| Formula | Symmetry | Functional | GH [GPa] | E_VRH [GPa] | c11 [GPa] | c12 [GPa] | c13 [GPa] | c33 [GPa] |
|---|---|---|---|---|---|---|---|---|
| Cs3SbAsBr9 | P3m1 | PET-OMat-S (machine-learned potential) | 4.59 | 11.75 | 14.60 | 6.13 | 5.61 | 16.42 |
| GeSnSeTe | P4/mmm | PET-MAD-S 1.6 (machine-learned potential) | 28.45 | 70.89 | 85.66 | 48.37 | 9.29 | 114.0 |
| Mo3Ru4 | R-3m | PET-OMat-S (machine-learned potential) | 105.1 | 278.5 | 426.2 | 202.8 | 163.0 | 485.4 |
| Ca2TaSnO6 | P4/mmm | SevenNet-l3i5 (machine-learned potential) | 54.96 | 145.1 | 204.6 | 128.4 | 60.52 | 304.6 |